YCu$_4$Ga$_2$ (I4/mmm, tetragonal) by r2SCAN → average DOS within approximately ±0.4 eV of the Fermi level 0.311 states/eV per atom
Hf$_6$TiC$_5$N$_2$ (Cm, monoclinic), neutral Hf vacancy (site 6 of 6), 42-atom host supercell by optB88-vdW → average DOS within approximately ±0.4 eV of the Fermi level 0.183 states/eV per atom